Simulation summary

| compound | symmetry | theory | remark | ΔHf [eV/atom] |
|---|---|---|---|---|
| Li4NI | R-3m | PET-MAD-S 1.6 (machine-learned potential) | - | -0.78 |
| Ni₂Nb | Fd3̄m, cubic | SCAN | - | -0.18 |
| SnAu₄Lu | P6/mmm, hexagonal | DFT-LDA | doubtful: it includes the strain energy of another functional's geometry | -0.41 |
| SnNiSc | F4̄3m, cubic | r²SCAN | - | -0.66 |
| RbK2LaBr6 | R3 | N12 | - | -1.83 |
| Cd₃CaO₄ | Pmmm, orthorhombic | DFT-LDA | doubtful: it includes the strain energy of another functional's geometry | -1.70 |
| MgHfF6 | Fm-3m | SCAN+rVV10 | - | -4.05 |
| Cu3GeN | Pm-3m | GGA-PBEsol | - | 0.35 |
| Ti₂Si₃C₅ | I4̄m2, tetragonal | MACE-MPA-0 (machine-learned potential) | - | -0.15 |
| ZrScP₂ | R3̄m, rhombohedral | HSE | doubtful: it includes the strain energy of another functional's geometry | -1.64 |
| V2GaC | R3m | GGA-PBEsol | - | -0.59 |
| NbBa₂S₂Se₂ | I4/mmm, tetragonal | rMS-RPBEl | - | -1.58 |
| ordered KCuSe₀.₅Te₀.₅ | P6̄m2, hexagonal | HSE | - | -0.78 |
| TiZrV2Si2 | I4mm | GGA-PBEsol | - | -0.73 |
| Pt₆HfSi₄ | P6̄m2, hexagonal | r2SCAN+SOC | - | -0.74 |
| ordered SnS₀.₄Se₀.₆ | R3̄m, rhombohedral | optB88-vdW | doubtful: it includes the strain energy of another functional's geometry | -0.52 |